DFT results

BaLa2Pt (R3m), on the lattice of BaLa2Co; r2SCAN meta-GGA; density of states within about 0.2 eV of the Fermi level 1.225 states/eV per atom; mean Fermi velocity 1.993 10⁵ m/s
Ba2Fe2Rh2BiAs3 (C2); r²SCAN+rVV10; density of states within about 0.2 eV of the Fermi level 0.521 states/eV per atom
khatyrkite (Al2Cu); r²SCAN+rVV10; density of states within about 0.2 eV of the Fermi level 0.318 states/eV per atom
NbZn6Sn (P4/mmm), on the lattice of NbPd6Sn; rMS-RPBEl; density of states within about 0.2 eV of the Fermi level 0.352 states/eV per atom
HfNbCSb (P63mc); r2SCAN meta-GGA; density of states within about 0.2 eV of the Fermi level 0.267 states/eV per atom
MgHfZn6 (P4/mmm); DFT (PBEsol); density of states within about 0.2 eV of the Fermi level 0.495 states/eV per atom; shear modulus (Hill average) 36.09 GPa; Young's modulus (Hill average) 95.29 GPa; elastic constant C11 133.1 GPa; elastic constant C12 56.08 GPa; elastic constant C13 78.83 GPa
TaMoPt6 (P-6m2); LDA (VWN); density of states within about 0.2 eV of the Fermi level 0.554 states/eV per atom
NbCo3Si4 (R3); vdW-DF3-opt2; density of states within about 0.2 eV of the Fermi level 0.831 states/eV per atom
Ru2PtNi (Cmmm), +2.4% biaxial strain in the (100) plane, other dimensions held; HSE03; density of states within about 0.2 eV of the Fermi level 1.059 states/eV per atom; mean Fermi velocity 4.733 10⁵ m/s; energy relative to the unstrained cell 30.12 meV/atom; mean in-plane stress, positive in tension 14.00 GPa
Hf2As3S (P4mm); HSE06 hybrid DFT; density of states within about 0.2 eV of the Fermi level 0.171 states/eV per atom
Sc2Sn (P63/mmc), on the lattice of Ti2Sn; WC; density of states within about 0.2 eV of the Fermi level 1.256 states/eV per atom
ZrIn6 (Fm-3m); WC; density of states within about 0.2 eV of the Fermi level 0.512 states/eV per atom
Rh3NiGa2 (P2/m), on the lattice of Rh3PtGa2; HSE06 hybrid DFT; density of states within about 0.2 eV of the Fermi level 0.342 states/eV per atom; spin polarisation near the Fermi level -13.39 %; largest spin moment on one atom 1.336 μB
B2Al3N3P2 (R3m); r2SCAN meta-GGA; density of states within about 0.2 eV of the Fermi level 0.097 states/eV per atom
Co3Ag3O4 (R-3m); r2SCAN meta-GGA (remark: not the ground state); density of states within about 0.2 eV of the Fermi level 0.363 states/eV per atom; spin polarisation near the Fermi level -99.86 %; largest spin moment on one atom 2.220 μB
Ge3Sn6C (R3m), at 6 GPa; r²SCAN+SOC; density of states within about 0.2 eV of the Fermi level 0.131 states/eV per atom